{"formula": "Hg5Se4Te", "sg": "R3m", "case": "+3% biaxial strain in the (0001) plane", "xc": "Stillinger-Weber (force field)", "E_strained − E_unstrained [meV atom⁻¹]": 12.58, "mean in-plane stress σ∥ (positive = tensile) [GPa]": 2.271}
{"formula": "InCa₂", "sg": "Pnma", "case": "+1% (001) biaxial strain", "xc": "PET-MAD-S 1.6 (machine-learned potential)", "E_strained − E_unstrained [meV atom⁻¹]": 1.111, "mean in-plane stress σ∥ (positive = tensile) [GPa]": 0.546}
{"formula": "ZnHg₂Cd₃Te₆", "sg": "Cm", "case": "(001)-plane biaxial strain: +3%, cell clamped out of plane", "xc": "PBEsol", "E_strained − E_unstrained [meV atom⁻¹]": 16.06, "mean in-plane stress σ∥ (positive = tensile) [GPa]": 2.515}
{"formula": "C₄N₅Se₃", "sg": "P-1", "case": "-2% (001) biaxial strain", "xc": "rVV10", "E_strained − E_unstrained [meV atom⁻¹]": 2.320, "mean in-plane stress σ∥ (positive = tensile) [GPa]": -1.418}
{"formula": "AlTi₂C MAX phase", "sg": "P6₃/mmc", "case": "under uniaxial strain of +1% in the [0001] direction", "xc": "SevenNet-l3i5 (machine-learned potential)", "E_strained − E_unstrained [meV atom⁻¹]": 0.974, "σ (uniaxial, tension positive) [GPa]": 2.187}
{"formula": "Al₄GaN₂P₃", "sg": "I-4m2", "case": "under uniaxial strain of +1% in the [001] direction", "xc": "PET-OMAD-S (machine-learned potential)", "E_strained − E_unstrained [meV atom⁻¹]": 0.346, "σ (uniaxial, tension positive) [GPa]": 0.734}
{"formula": "AlAgGeO₄", "sg": "I-4", "case": "+2.4% (001) biaxial strain", "xc": "CHGNet 0.3.0 (machine-learned potential)", "E_strained − E_unstrained [meV atom⁻¹]": 2.916, "mean in-plane stress σ∥ (positive = tensile) [GPa]": 1.321}
{"formula": "LaNiO3", "sg": "R-3c", "case": "-1.2% uniaxial strain along [1-100]", "xc": "r2SCAN+SOC", "remark": "doubtful: the cells may differ in a second way, such as a distortion that only some of them made, so their differences needn't come from the stated change", "E_strained − E_unstrained [meV atom⁻¹]": -0.007, "σ (uniaxial, tension positive) [GPa]": -0.038}
{"formula": "Ga₂Hf₃", "sg": "P4/mbm", "case": "+3% (001) biaxial strain", "xc": "PBEsol", "remark": "doubtful", "E_strained − E_unstrained [meV atom⁻¹]": 6.319}
{"formula": "SrAsH", "sg": "R3m", "case": "+0.75% (0001) biaxial strain", "xc": "PET-OMat-S+D3(BJ) (machine-learned potential)", "E_strained − E_unstrained [meV atom⁻¹]": 0.546, "mean in-plane stress σ∥ (positive = tensile) [GPa]": 0.507}
{"formula": "AlScYLaO₆", "sg": "R3", "case": "under uniaxial strain of -0.5% in the [11-20] direction", "xc": "PBEsol", "E_strained − E_unstrained [meV atom⁻¹]": 0.240, "σ (uniaxial, tension positive) [GPa]": -1.121}
{"formula": "Al₄Ga₃Ba₂Ge", "sg": "P-4m2", "case": "+4.5% (001) biaxial strain", "xc": "PBEsol", "remark": "doubtful", "E_strained − E_unstrained [meV atom⁻¹]": 26.14}
{"formula": "Zn₂AuLaSi", "sg": "Imm2", "case": "+2.4% [100] uniaxial strain, lateral dimensions fixed", "xc": "PET-MAD-S 1.6 (machine-learned potential)", "E_strained − E_unstrained [meV atom⁻¹]": 4.510, "σ (uniaxial, tension positive) [GPa]": 3.134}
{"formula": "UO3", "sg": "P212121", "case": "+5.4% shear strain between [100] and [010]", "xc": "r2SCAN+SOC", "E_strained − E_unstrained [meV atom⁻¹]": 12.37, "tangential stress [GPa]": 5.324}
{"formula": "V₂ZnSe₄", "sg": "C2/m", "case": "+0.5% (001) biaxial strain", "xc": "PET-OMAD-S (machine-learned potential)", "E_strained − E_unstrained [meV atom⁻¹]": 0.379, "mean in-plane stress σ∥ (positive = tensile) [GPa]": 0.696}
{"formula": "In₄Y₂O₉", "sg": "Cm", "case": "+2% (001) biaxial strain", "xc": "PBEsol", "E_strained − E_unstrained [meV atom⁻¹]": 8.147, "mean in-plane stress σ∥ (positive = tensile) [GPa]": 5.229}
{"formula": "Ni₂Mo₃W₃", "sg": "P4mm", "case": "shear strain of +4.5% between the [001] and [110] directions", "xc": "MACE-MPA-0 (machine-learned potential)", "E_strained − E_unstrained [meV atom⁻¹]": 8.705, "tangential stress [GPa]": 4.273}
{"formula": "Bi₂HgAgSr₂", "sg": "P3m1", "case": "+0.75% (0001) biaxial strain", "xc": "MACE-MPA-0 (machine-learned potential)", "E_strained − E_unstrained [meV atom⁻¹]": 0.459, "mean in-plane stress σ∥ (positive = tensile) [GPa]": 0.291}
{"formula": "SmAg2Ge2", "sg": "I4/mmm", "case": "+1% biaxial strain in the (001) plane", "xc": "MACE-MPA-0 (machine-learned potential)", "E_strained − E_unstrained [meV atom⁻¹]": 1.511, "mean in-plane stress σ∥ (positive = tensile) [GPa]": 1.168}
{"formula": "AgPd₂RhMg₄", "sg": "R-3m", "case": "+3% (0001) biaxial strain", "xc": "PET-OMat-S (machine-learned potential)", "E_strained − E_unstrained [meV atom⁻¹]": 15.75, "mean in-plane stress σ∥ (positive = tensile) [GPa]": 4.902}
{"formula": "Rh₅Ta", "sg": "Cmmm", "case": "(010)-plane biaxial strain: +1%, cell clamped out of plane", "xc": "r²SCAN", "remark": "doubtful", "E_strained − E_unstrained [meV atom⁻¹]": 5.428}
{"formula": "InSc4N5", "sg": "I4/m", "case": "-0.75% biaxial strain in the (001) plane", "xc": "PET-OMat-S (machine-learned potential)", "E_strained − E_unstrained [meV atom⁻¹]": 1.599, "mean in-plane stress σ∥ (positive = tensile) [GPa]": -2.929}
{"formula": "Al₃Ga₂InN₆", "sg": "P3m1", "case": "-0.75% (0001) biaxial strain", "xc": "SevenNet-0 (machine-learned potential)", "E_strained − E_unstrained [meV atom⁻¹]": 1.550, "mean in-plane stress σ∥ (positive = tensile) [GPa]": -2.832}
{"formula": "In3Al2P3Sb2", "sg": "Imm2", "case": "+0.5% uniaxial strain along [100]", "xc": "MACE-MPA-0 (machine-learned potential)", "E_strained − E_unstrained [meV atom⁻¹]": 0.155, "σ (uniaxial, tension positive) [GPa]": 0.360}